Simulation summary

Fe2CrCSn (space group P4/mmm), under biaxial strain of -1% in the (001) plane
functional: r²SCAN
remark: doubtful
M_orb for the most magnetic atomic species: 0.006 Bohr magnetons
strain energy: 2.798 meV per atom
mean biaxial stress (tension positive): -4.160 GPa

Cu2MnGeSe4 (space group Pmn21)
functional: r²SCAN
net spin moment: 0.62 μB per atom

Ta2ReS4Se2 (space group P3m1)
functional: DFT-LDA
net spin moment: 0.03 μB per atom

copper zinc oxide (Cu2ZnO4) (space group I4_1/a), under biaxial strain of -1.2% in the (001) plane
functional: r²SCAN
strain energy: 2.665 meV per atom
mean biaxial stress (tension positive): -3.626 GPa